DFT results

1. As₂Se₃ in C2/m, no. 12, sodium interstitial, under the most favourable growth conditions for the dopant, Δμ_Na = -2.15 eV relative to the elemental phase: r2SCAN+rVV10 with HSE06 band edges (remark: a lower state may be missing; not checked against measurements) formation energy with Fermi level at valence band top (charge +1) 0.16 eV, formation energy with Fermi level in mid gap 0.69 eV
2. ordered Sc₀.₁₂₅Al₀.₈₇₅N in Cm, no. 8, arsenic interstitial, alloy with ordered site occupancies, growth conditions best suited to forming the defect, μ_As − μ_As(elemental) = 0 eV: r2SCAN with HSE06 band edges (remark: a lower state may be missing; an unsure finite-size correction; not checked against measurements) formation energy with Fermi level at valence band top (charge +5) -1.90 eV, formation energy with Fermi level at valence band top (charge +4) -0.01 eV, formation energy with Fermi level at valence band top (charge +3) 0.83 eV
3. ordered Ga₀.₁₂₅Al₀.₈₇₅N in Cm, no. 8, tantalum incorporated on the aluminum sublattice, ordered alloy, 4b site with 4 N nearest neighbors at an average distance of 1.89 Å, under the growth conditions most favorable for the defect, Δμ_Ta = -1.4 eV and Δμ_Al = -1.96 eV relative to the elemental phases: r2SCAN with HSE06 band edges (remark: the defect may not keep this charge in a larger cell; not checked against measurements) formation energy with Fermi level at valence band top (charge -2) 14.64 eV
4. bixbyite In₂O₃, ruthenium interstitial, under the most favourable growth conditions for the dopant, Δμ_Ru = 0 eV relative to the elemental phase: r2SCAN with HSE06 band edges (remark: a lower state may be missing; an unsure finite-size correction; not checked against measurements) formation energy with Fermi level at valence band top (charge +5) -3.97 eV, formation energy with Fermi level at valence band top (charge +4) -3.66 eV, formation energy with Fermi level at valence band top (charge +3) -2.73 eV, formation energy with Fermi level in mid gap 1.18 eV
5. In4AsP3 in P-43m, interstitial Ta, an ordered alloy, in the growth that favours it most, with chemical potentials relative to the elements of -1.38 eV for Ta: r2SCAN+rVV10 with HSE06 band edges + a hydrogenic model with r2SCAN's band mass (remark: a lower state may be missing; not checked against measurements) formation energy with Fermi level at valence band top (charge 0) 5.70 eV
6. anatase (TiO₂), tantalum interstitial, under the most favourable growth conditions for the dopant, Δμ_Ta = -1.01 eV relative to the elemental phase: r2SCAN with HSE06 band edges (remark: a lower state may be missing; not checked against measurements) formation energy with Fermi level at valence band top (charge +3) -8.82 eV
7. α-GeTe in R3m, no. 160, sodium incorporated on the germanium sublattice, best-case growth conditions for incorporation, μ_Na = -1.84 eV and μ_Ge = 0 eV with the elemental standard states as zero: r2SCAN+rVV10 with HSE06 band edges (remark: not checked against measurements) formation energy with Fermi level at valence band top (charge -1) 0.27 eV, formation energy with Fermi level in mid gap -0.09 eV
8. rhombohedral BaTiO3 in R3m, C on O's site, in the growth that favours it most, with chemical potentials relative to the elements of 0 eV for C and -4.56 eV for O: r2SCAN with HSE06 band edges (remark: an unsure finite-size correction; not checked against measurements) formation energy with Fermi level at valence band top (charge +6) -11.63 eV, formation energy with Fermi level in mid gap 0.25 eV
9. macedonite (PbTiO₃), silicon incorporated on the titanium sublattice, best-case growth conditions for incorporation, μ_Si = -6.96 eV and μ_Ti = -7.85 eV with the elemental standard states as zero: r2SCAN with HSE06 band edges (remark: not checked against measurements) formation energy with Fermi level at valence band top (charge 0) 1.44 eV, formation energy with Fermi level in mid gap 1.44 eV
10. ferroelectric LiTaO₃ in R3c, no. 161, zirconium incorporated on the lithium sublattice, best-case growth conditions for incorporation, μ_Zr = -2.44 eV and μ_Li = -1.49 eV with the elemental standard states as zero: r2SCAN with HSE06 band edges (remark: not checked against measurements) formation energy with Fermi level at valence band top (charge +3) -11.71 eV, formation energy with Fermi level at valence band top (charge +1) -2.13 eV, formation energy with Fermi level in mid gap -3.55 eV
11. β-SiC, sodium interstitial, under the most favourable growth conditions for the dopant, Δμ_Na = 0 eV relative to the elemental phase: r2SCAN with HSE06 band edges + a hydrogenic model with r2SCAN's band mass (remark: a lower state may be missing; not checked against measurements) formation energy with Fermi level at valence band top (charge 0) 7.39 eV
12. h-BN in P63/mmc, Ir on B's site, in the growth that favours it most, with chemical potentials relative to the elements of 0 eV for Ir and -1.77 eV for B: r2SCAN+rVV10 with HSE06 band edges (remark: a lower state may be missing; not converged with the cell's size; not checked against measurements) formation energy with Fermi level at valence band top (charge -2) 14.97 eV
13. Zn2SnO4 in P4122, Si on Zn's site, on the 4c site with 4 O neighbours at a mean 1.99 Å, in the growth that favours it most, with chemical potentials relative to the elements of -3.68 eV for Si and -0.48 eV for Zn: r2SCAN with HSE06 band edges (remark: not checked against measurements) formation energy with Fermi level at valence band top (charge +2) -4.29 eV, formation energy with Fermi level in mid gap -1.01 eV
14. tellurobismuthite (Bi₂Te₃), chromium incorporated on the bismuth sublattice, best-case growth conditions for incorporation, μ_Cr = -0.48 eV and μ_Bi = -0.01 eV with the elemental standard states as zero: r2SCAN+rVV10 with HSE06 band edges (remark: the defect may not keep this charge in a larger cell; not checked against measurements) formation energy with Fermi level at valence band top (charge -2) 2.39 eV
15. wurtzite InN, chromium interstitial, with Δμ_Cr = -1.55 eV relative to the elemental phase: r2SCAN with HSE06 band edges (remark: an unsure finite-size correction; a lower state may be missing; not checked against measurements) formation energy with Fermi level at valence band top (charge +4) 0.58 eV, formation energy with Fermi level at valence band top (charge +3) 0.52 eV, formation energy with Fermi level in mid gap 1.53 eV
16. Si₂CN₄ in Aea2, no. 41, gadolinium incorporated on the silicon sublattice, μ_Gd = -4.99 eV and μ_Si = -2.98 eV, referenced to the elements: r2SCAN with HSE06 band edges (remark: the host itself is unstable; the chemical potentials are unsure; not converged with the cell's size; the guest's 4f shell is frozen; not checked against measurements) formation energy with Fermi level at valence band top (charge +2) 4.36 eV, formation energy with Fermi level at valence band top (charge -1) 5.19 eV, formation energy with Fermi level in mid gap 2.31 eV
17. 2H-WS₂, nickel incorporated on the tungsten sublattice, best-case growth conditions for incorporation, μ_Ni = -0.71 eV and μ_W = -2.04 eV with the elemental standard states as zero: r2SCAN+rVV10 with HSE06 band edges (remark: not checked against measurements) formation energy with Fermi level at valence band top (charge +1) 3.12 eV, formation energy with Fermi level at valence band top (charge 0) 3.12 eV, formation energy with Fermi level at valence band top (charge -3) 6.99 eV
18. wurtzite GaN, carbon interstitial, Δμi = 0 for all elements, relative to the elemental phases: hybrid DFT (HSE06) (remark: a lower state may be missing; not checked against measurements) formation energy with Fermi level at valence band top (charge -1) 8.96 eV
19. cuprite Cu₂O, silicon incorporated on the copper sublattice, best-case growth conditions for incorporation, μ_Si = -5.92 eV and μ_Cu = 0 eV with the elemental standard states as zero: r2SCAN with HSE06 band edges + a hydrogenic model with r2SCAN's band mass (remark: not checked against measurements) formation energy with Fermi level at valence band top (charge 0) 6.99 eV
20. ordered In₀.₁₂₅Al₀.₈₇₅N in Cm, no. 8, gallium incorporated on the indium sublattice, ordered alloy, Δμ_Ga = -1.1 eV and Δμ_In = 0 eV relative to the elemental phases: r2SCAN with HSE06 band edges (remark: not checked against measurements) formation energy with Fermi level at valence band top (charge 0) -0.72 eV, formation energy with Fermi level in mid gap -0.72 eV
21. γ-InSe in R3m, interstitial Zn, in the growth that favours it most, with chemical potentials relative to the elements of -0.35 eV for Zn: r2SCAN+rVV10 with HSE06 band edges (remark: a lower state may be missing; not checked against measurements) formation energy with Fermi level at valence band top (charge +2) 0.18 eV, formation energy with Fermi level at valence band top (charge +1) 1.03 eV, formation energy with Fermi level at valence band top (charge 0) 2.01 eV, formation energy with Fermi level in mid gap 1.33 eV
22. α-Al₂O₃, nickel interstitial, under the most favourable growth conditions for the dopant, Δμ_Ni = 0 eV relative to the elemental phase: r2SCAN with HSE06 band edges (remark: a lower state may be missing; an unsure finite-size correction; not checked against measurements) formation energy with Fermi level at valence band top (charge +4) -4.34 eV, formation energy with Fermi level at valence band top (charge +3) -3.85 eV
23. wurtzite AlN, indium incorporated on the aluminum sublattice, best-case growth conditions for incorporation, μ_In = 0 eV and μ_Al = -2.23 eV with the elemental standard states as zero: r2SCAN with HSE06 band edges (remark: not checked against measurements) formation energy with Fermi level at valence band top (charge 0) 1.48 eV, formation energy with Fermi level at valence band top (charge -1) 7.45 eV, formation energy with Fermi level at valence band top (charge -2) 12.86 eV, formation energy with Fermi level in mid gap 1.48 eV
24. Pb₂ZrTiO₆ in R3m, no. 160, carbon interstitial, under the most favourable growth conditions for the dopant, Δμ_C = -0.09 eV relative to the elemental phase: r2SCAN with HSE06 band edges (remark: a lower state may be missing; not checked against measurements) formation energy with Fermi level at valence band top (charge +4) -5.67 eV, formation energy with Fermi level at valence band top (charge +2) -0.47 eV, formation energy with Fermi level at valence band top (charge +1) 2.48 eV, formation energy with Fermi level at valence band top (charge 0) 4.72 eV, formation energy with Fermi level at valence band top (charge -1) 7.00 eV, formation energy with Fermi level at valence band top (charge -2) 9.53 eV